DFT results

DFT (r2SCAN) gives the monoclinic Ba1 La1 O9 Si3 Tl1 (100) surface (space group Cc) (remark: may be polar) a surface energy γ of 1.0 J m⁻².
r2SCAN+rVV10 gives the tetragonal Na1 O1 Sb1 Sr2 (100) surface (space group P4/mmm) (remark: may be polar) a surface energy γ of 0.9 J m⁻².